Crystal, System, Theory, Remark, Result
a free-standing (011) film of 8 cation layers cut from polar orthorhombic (Pca21) Hf0.5Zr0.5O2, "polar axis c, Hf and Zr in alternate planes, with 1 × (OH⁻ added on the positive face and H⁺ added on the negative face) per 37 Å² cell", PBEsol on r2SCAN+rVV10 geometries, not checked against measurements, "surface energy per unit area (mean of both faces, relative to the crystal and free H2O at 0 K) 1.09 J m⁻²; total energy referenced to the bulk monoclinic (P21/c) crystal and isolated H2O molecules at T = 0 K 373.5 meV per cation; E_rel of the parent crystal (reference: bulk monoclinic P21/c) 55.2 meV per cation"
a free-standing (010) film of 6 cation layers cut from polar orthorhombic (Pca21) HfO2, "polar axis c, with 3 H2O taken up on each face per 26 Å² cell", PBEsol on r2SCAN+rVV10 geometries, the same calculation in r2SCAN+rVV10 missed its lab check, "surface energy per unit area (mean of both faces, relative to the crystal and free H2O at 0 K) -0.59 J m⁻²; binding energy per adsorbed H2O relative to the pristine film (negative for favorable binding) -1.371 eV"
"freestanding ZrO2 membrane with (101) faces and 5 cation layers, derived from the tetragonal P42/nmc polymorph", "indexed in a 3.6 × 3.6 × 5.2 Å basis, double-sided HCl adsorption, 1 per side per 45 Å² cell", r2SCAN on r2SCAN+rVV10 geometries, not checked against measurements, "surface energy per unit area (mean of both faces, relative to the crystal and free HCl at 0 K) 0.55 J m⁻²; total energy referenced to the bulk monoclinic (P21/c) crystal and isolated HCl molecules at T = 0 K 236.2 meV per cation; E_rel of the parent crystal (reference: bulk monoclinic P21/c) 79.8 meV per cation; binding energy per adsorbed HCl relative to the pristine film (negative for favorable binding) -1.951 eV"